## Ba₄O₁₈Sb₃Sr₂Y₃ (P1)
r²SCAN results
formation energy from the elements: -2.94 eV per atom

## NaIO3 (Pnma)
diffusion Monte Carlo on cohesion (with LDA's fixed nodes) results
DMC atomization energy per atom: 2.97 eV per atom

## eta2-CuAl (C2/m)
r²SCAN results
calculated electronic band gap: 0.00 eV
observed: band gap = 0 eV (metallic, no gap)

## CaO₄Ru (Pbcn)
r²SCAN results
formation energy from the elements: -1.82 eV per atom

## SrGaAsO (P63mc), (21-30) surface
r²SCAN results
surface energy per unit area: 0.75 J/m2

## AgBSe₂ (I-42d)
HSE06+D3 results
magnetic moment: 0.00 μB per atom

## Bi₂O₂₁S₆(001) slab (P-1)
r2SCAN+rVV10 results
IP: 9.29 eV

## PbSiF6 (R-3)
r²SCAN results
formation energy from the elements: -3.13 eV per atom

## Co₄FePr (P-6m2)
r²SCAN results
elastic shear modulus: 47 GPa
tensile modulus: 126 GPa

## Sn₂Se₃ (tin sesquiselenide) (P-3m1)
r²SCAN results
density: 5.85 g/cm^3
E_hull (compound itself excluded from the hull): 30 meV atom⁻¹
E_coh: 3.23 eV per atom
electronic density of states at the Fermi level N(E_F): 0.32 per eV per atom

## Ag₂HgSe₄Si (I-42m)
HSE results
average volume per atom: 26.0 Å³/atom

## Rb6Na2MnW6O24·12H2O (R-3m)
r2SCAN+U+rVV10 results
density: 4.20 g/cm^3
E_hull (compound itself excluded from the hull): 0 meV atom⁻¹

## BiInTe(101) slab (Pnma)
r2SCAN+rVV10 results
surface energy per unit area: 0.51 J/m2

## KScO2 (R-3m)
r²SCAN results
bulk modulus B: 109 GPa

## Hf₃O₈Si (P-43m)
r²SCAN results
elastic shear modulus: 99 GPa
tensile modulus: 263 GPa

## HO₂Sc (R-3m)
r²SCAN results
formation energy from the elements: -2.75 eV per atom
observed: HO2Sc (orthorhombic): formation enthalpy = -1093.3 kJ/mol, or -2.8328 eV/atom (298 K)

## AsNTh (P2₁/m)
HSE results
remark: without spin-orbit coupling
calculated electronic band gap: 0.00 eV

## Ca4AsBr5 (C2/m)
HSE results
calculated electronic band gap: 2.72 eV

## Na₂NiO₈Sn₃ (R3m)
HSE results
highest magnetic moment on any atom: 1.71 Bohr magnetons
volume magnetization μ_0M: 0.00 T
E(lowest non-FM order) − E(FM): -3 meV per magnetic atom

## BLa₂Pt₈ (Amm2)
r²SCAN results
magnetic moment: 0.00 μB per atom

## Sr₃(AsO₄)₂ (tristrontium diarsenate) (R-3m)
r²SCAN results
bulk modulus B: 92 GPa

## TiW (Cmmm)
r²SCAN results
remark: the magnetic order is undecided
magnetic moment: 0.07 μB per atom

## Y2Ru (Pnma), (100) surface
r²SCAN results
surface energy per unit area: 0.93 J/m2

## Cs₂Na₄O₅Zn₂ (P4₂/mnm)
HSE results
calculated electronic band gap: 3.05 eV

## Heusler Co2NbAl (Fm-3m), (111) surface
r²SCAN results
electron work function: 4.55 eV

## Li4Mn3O8 (R-3m)
r2SCAN+U results
elastic shear modulus: 61 GPa
tensile modulus: 155 GPa

## Na2ZnGeO4 (Pc)
r²SCAN results
formation energy from the elements: -1.89 eV per atom

## FeNdSi (P4/nmm)
GGA-PBEsol results
bulk modulus B: 82 GPa

## AlBaGe₅N₇O₂ (P1)
r²SCAN results
density: 4.89 g/cm^3
E_hull (compound itself excluded from the hull): 52 meV atom⁻¹
E_coh: 4.91 eV per atom

## Ba4Ga2O7 (P21/c)
HSE results
calculated electronic band gap: 5.16 eV

## BaCdFP (P4/nmm)
r2SCAN+rVV10 results
bulk modulus B: 56 GPa

## FeSi-type osmium monosilicide
HSE results
calculated smallest direct band-gap energy E_g,dir: 1.19 eV
calculated band gap with SOC: 0.77 eV
observed: band gap = 0.34 eV (cubic FeSi type, 300 K), band gap = 0.34 eV (direct)